{"formula": "HfNbWMo3", "sg": "P4mm", "xc": "r²SCAN", "formation energy from the elements [eV per atom]": -0.09}
{"formula": "Ca2PdSiC6", "sg": "P-6m2", "xc": "r²SCAN", "formation energy from the elements [eV per atom]": -0.35}
{"formula": "Th2Hg", "sg": "I4/mcm", "xc": "r²SCAN", "formation energy from the elements [eV per atom]": -0.20}
{"formula": "Ca2H2Te", "sg": "I4/mmm", "xc": "r2SCAN+rVV10", "formation energy from the elements [eV per atom]": -1.17}